Computed values

Task: estimate the rev-vdW-DF2 result for surface reaction Al(CH$_3$)$_2$ClF* → Al(CH$_3$)ClF* + CH$_3$* over Al-terminated D0_23-ZrAl$_3$(110) (remark: this method missed its lab check).
Answer: activation barrier from the adsorbed reactant 0.87 eV

Task: estimate the RPBE//rev-vdW-DF2 result for the reaction Ti(CH3)2(Cp)* → Ti(CH3)2* + (Cp)* on Si/Ti-terminated C54-TiSi2(131) (axes a < b < c) (remark: a much lower path may exist; DFT didn't follow the whole path).
Answer: activation barrier from the adsorbed reactant 1.68 eV

Task: estimate the optB88-vdW//rev-vdW-DF2 result for SiH$_4$* → SiH$_3$* + H* on Ni/Si-terminated NiSi(111) with 2.6 preadsorbed PF$_3$ per nm² (surface cell area 1.16 nm²) (remark: the same calculation in rev-vdW-DF2 missed its lab check on clean surfaces' barriers).
Answer: activation barrier from the adsorbed reactant 0.32 eV, reverse activation barrier from the separately adsorbed products 1.63 eV and energy of the transition state relative to the gas-phase reactant -0.06 eV

Q: What does r²SCAN+rVV10//rev-vdW-DF2 give for Si$_2$H$_6$* dissociation to 2 SiH$_3$* on Mo(321) pre-covered with 6.3 Br atoms/nm² (surface cell area 1.11 nm²) (remark: the same calculation in rev-vdW-DF2 missed its lab check on clean surfaces' barriers; an adsorbed state may be short-lived; it may split as it lands; the barrier may be far too high, as the path may not begin at the reactant's lowest pose; the layer rearranges into a higher form than its reference, and a lower one may exist; only an estimate, as no saddle converged)?
A: The activation barrier from the adsorbed reactant is 0.98 eV.

Task: estimate the optB88-vdW//rev-vdW-DF2 result for the loss of one F atom from adsorbed RuF₅ to the Ru(0001) surface, leaving RuF₄* and F*, at a CO precoverage of 7.9 per nm² (1.02 nm² of surface per periodic cell) (remark: the same calculation in rev-vdW-DF2 missed its lab check on clean surfaces' barriers).
Answer: activation barrier from the adsorbed reactant 0.14 eV, energy of the transition state relative to the gas-phase reactant -3.39 eV and energy of the transition state less that on the clean surface, both relative to the gas 0.84 eV

Q: What does RPBE//rev-vdW-DF2 give for IrF$_6$* → IrF$_5$* + F* on Ir(111) precovered with 4.8 C$_2$H$_5$/nm² (surface cell area 1.03 nm²)?
A: The activation barrier from the adsorbed reactant is 0.90 eV, the energy of the transition state relative to the gas-phase reactant is 0.80 eV and the energy of the transition state less that on the clean surface, both relative to the gas is 1.54 eV.

Task: estimate the r²SCAN+rVV10//rev-vdW-DF2 result for the reaction SiI$_2$OH* → SiI$_2$* + OH* on Mo/Si-terminated tetragonal MoSi$_2$(110) (remark: the same calculation in rev-vdW-DF2 missed its lab check).
Answer: activation barrier from the adsorbed reactant 1.06 eV

Task: estimate the optB88-vdW//rev-vdW-DF2 result for the reaction Ni(Me-amd)* → Ni(CH3NC(CH3)NCH2)* + H* on Al-terminated Ni2Al3(10-11) (Me-amd: N,N'-dimethylacetamidinate) (remark: the same calculation in rev-vdW-DF2 missed its lab check; the barrier may be too low, as DFT didn't follow the whole path).
Answer: activation barrier from the adsorbed reactant 0.74 eV

Task: estimate the r²SCAN+rVV10//rev-vdW-DF2 result for the reaction Rh(CO)* → Rh* + CO* on Si-terminated MnP-type RhSi(011) (axes b < a < c) precovered with 15.2 Si per nm² (surface cell area 1.58 nm²) (remark: the same calculation in rev-vdW-DF2 missed its lab check on clean surfaces' barriers; the surface itself rearranges; the top lies below the separated reactants or products).
Answer: activation barrier from the adsorbed reactant 1.10 eV and reverse activation barrier from the separately adsorbed products -0.10 eV

Q: What does rev-vdW-DF2 give for cleavage of SiH$_2$I$_2$* into SiH$_2$I* + I* on a Mo$_3$Si(110) slab terminated by Si and pre-covered by 3.7 PF$_3$ per nm² (surface cell area 1.35 nm²) (remark: this method missed its lab check on clean surfaces' barriers; the layer rearranges into a higher form than its reference, and a lower one may exist; only an estimate, as no saddle converged)?
A: The activation barrier from the adsorbed reactant is 0.06 eV, the reverse activation barrier from the separately adsorbed products is 0.69 eV, the energy of the transition state relative to the gas-phase reactant is -0.91 eV and the energy of the transition state less that on the clean surface, both relative to the gas is 0.81 eV.

Task: estimate the rev-vdW-DF2 result for the decomposition of chemisorbed or physisorbed CH$_3$CH$_2$NH$_2$ to surface-bound CH$_2$CH$_2$NH$_2$ and H on Co/Si-terminated CoSi$_2$(110) (remark: this method missed its lab check).
Answer: activation barrier from the adsorbed reactant 0.96 eV and energy of the transition state relative to the gas-phase reactant -0.30 eV

Q: What does RPBE//rev-vdW-DF2 give for the reaction HfH(cyclo[CCHCHCHCH])(Cp)* → HfH(cyclo[CCHCHCHCH])* + (Cp)* on Hf/N-terminated HfN(100)?
A: The activation barrier from the adsorbed reactant is 1.06 eV.